DFT results

crystal  space group  system  method  result
Mg$_{5}$Sb  Cmmm  Sn atom occupying a Mg lattice site (site 2 of 3), 1 in 30  AM05  mean density of states in a window of roughly ±0.4 eV centred on E$_{F}$ 0.412 states/eV per atom
RuTlTeO$_{6}$  P312  neutral O interstitial, 27-atom cell  GGA-PBEsol  mean density of states in a window of roughly ±0.4 eV centred on E$_{F}$ 0.376 states/eV per atom; spin polarisation of the electronic states near the Fermi level -4.23 %; total spin moment m$_{s}$ of the cell 3.133 μ_B; largest atomic spin magnetic moment 0.964 μ_B
Ti2B3  C2/c  C substituting for B (site 3 of 3), 1 in 30  HSE06 hybrid DFT  mean density of states in a window of roughly ±0.4 eV centred on E$_{F}$ 0.206 states/eV per atom
YPt6B2  P-31m  -  mBEEF  mean density of states in a window of roughly ±0.4 eV centred on E$_{F}$ 0.306 states/eV per atom
CoGa$_{4}$Al  I4/mcm  Pb atom occupying an Al lattice site, 1 in 4  HISS  mean density of states in a window of roughly ±0.4 eV centred on E$_{F}$ 0.228 states/eV per atom
L12 PdCu$_{3}$  -  -  SOGGA  mean density of states in a window of roughly ±0.4 eV centred on E$_{F}$ 0.413 states/eV per atom
Y6FeIn2  P-62m  -  GGA-PBEsol  mean density of states in a window of roughly ±0.4 eV centred on E$_{F}$ 1.260 states/eV per atom; largest atomic spin magnetic moment 0.187 μ_B
CuAu$_{2}$Te$_{4}$  C2/m  Br atom occupying a Te lattice site (7-fold site), 1 in 16  optB88-vdW  mean density of states in a window of roughly ±0.4 eV centred on E$_{F}$ 0.481 states/eV per atom
4Hb-TaS$_{2}$  -  Li atom occupying a Ta lattice site (site 2 of 2), 1 in 12  optB88-vdW  mean density of states in a window of roughly ±0.4 eV centred on E$_{F}$ 0.491 states/eV per atom
PrPdGa  Pnma  -  GGA-PBEsol  mean density of states in a window of roughly ±0.4 eV centred on E$_{F}$ 2.303 states/eV per atom; spin polarisation of the electronic states near the Fermi level 76.51 %; largest atomic spin magnetic moment 2.019 μ_B
BaAu6Si8  R-3  Ge substituting for Si (6-fold site), 1 in 16  HSE06 hybrid DFT  mean density of states in a window of roughly ±0.4 eV centred on E$_{F}$ 0.292 states/eV per atom
Sc$_{6}$PtSe$_{2}$  P-62m  neutral antisite Pt on the Sc sublattice (4-fold site), 27-atom cell  HSE06 hybrid DFT  mean density of states in a window of roughly ±0.4 eV centred on E$_{F}$ 0.588 states/eV per atom
CoPt2Ni2  R3m  neutral O interstitial, 35-atom cell  GGA-PBEsol  mean density of states in a window of roughly ±0.4 eV centred on E$_{F}$ 1.347 states/eV per atom; spin polarisation of the electronic states near the Fermi level -48.05 %; total spin moment m$_{s}$ of the cell 24.59 μ_B; largest atomic spin magnetic moment 1.878 μ_B
BaMgCu$_{2}$  P6$_{3}$/mmc  Ag atom occupying a Cu lattice site, 1 in 16  N12  mean density of states in a window of roughly ±0.4 eV centred on E$_{F}$ 0.521 states/eV per atom
Hf$_{6}$MnSn$_{2}$  P-62m  Ga atom occupying a Sn lattice site, 1 in 6  r2SCAN meta-GGA  mean density of states in a window of roughly ±0.4 eV centred on E$_{F}$ 0.801 states/eV per atom
V$_{7}$Ir  I4/mmm  Ti atom occupying a vanadium lattice site (site 2 of 3), 1 in 28  r2SCAN meta-GGA  mean density of states in a window of roughly ±0.4 eV centred on E$_{F}$ 1.009 states/eV per atom
CrCo2Zn2  I4/mmm  neutral Co-on-Cr antisite, 25-atom cell  HSE06 hybrid DFT  mean density of states in a window of roughly ±0.4 eV centred on E$_{F}$ 0.393 states/eV per atom
Mg2IrAl3  R-3m  -  HSE06 hybrid DFT  mean density of states in a window of roughly ±0.4 eV centred on E$_{F}$ 0.282 states/eV per atom
Pd7CuAu  Cm  -  optB86b-vdW  mean density of states in a window of roughly ±0.4 eV centred on E$_{F}$ 1.396 states/eV per atom
MgTiZn6  P4/mmm  -  r2SCAN+SOC  mean density of states in a window of roughly ±0.4 eV centred on E$_{F}$ 0.504 states/eV per atom
rock-salt CdO  -  -  LAK  mean density of states in a window of roughly ±0.4 eV centred on E$_{F}$ 0.122 states/eV per atom
Ni$_{3}$N  P6$_{3}$22  S atom occupying a N lattice site, 16.7% S  HSE06 hybrid DFT  mean density of states in a window of roughly ±0.4 eV centred on E$_{F}$ 0.323 states/eV per atom
ZrTiTe$_{3}$  P-1  Se atom occupying a Te lattice site (4-fold site), 1 in 18  r2SCAN+SOC  mean density of states in a window of roughly ±0.4 eV centred on E$_{F}$ 0.637 states/eV per atom
BaTi$_{4}$S$_{8}$  R-3m  neutral Ti vacancy defect (site 1 of 2), 26-atom cell  r2SCAN meta-GGA  mean density of states in a window of roughly ±0.4 eV centred on E$_{F}$ 0.434 states/eV per atom
PdAg15  P-6m2  neutral Pd interstitial, 32-atom cell  GGA-PBEsol  mean density of states in a window of roughly ±0.4 eV centred on E$_{F}$ 0.299 states/eV per atom
WTi$_{2}$C$_{2}$Si  P3m1  -  N12  mean density of states in a window of roughly ±0.4 eV centred on E$_{F}$ 0.408 states/eV per atom
YRhGe  Pnma  neutral H interstitial, 24-atom cell  DFT-LDA  mean density of states in a window of roughly ±0.4 eV centred on E$_{F}$ 0.526 states/eV per atom
InGaAlTe$_{4}$  I-4  -  HISS+SOC  mean density of states in a window of roughly ±0.4 eV centred on E$_{F}$ 0.240 states/eV per atom
Pt$_{4}$CuAgGa$_{2}$  Cmmm  -  SG4  mean density of states in a window of roughly ±0.4 eV centred on E$_{F}$ 0.266 states/eV per atom
Mg3Rh3In  R-3m  -  SCAN+rVV10  mean density of states in a window of roughly ±0.4 eV centred on E$_{F}$ 0.291 states/eV per atom
HfZr$_{3}$Se$_{6}$Te$_{2}$  Cm  -  rVV10  mean density of states in a window of roughly ±0.4 eV centred on E$_{F}$ 0.217 states/eV per atom
Rh3In4  R-3m  neutral Rh vacancy (14-fold site), 28-atom cell  r2SCAN meta-GGA  mean density of states in a window of roughly ±0.4 eV centred on E$_{F}$ 0.461 states/eV per atom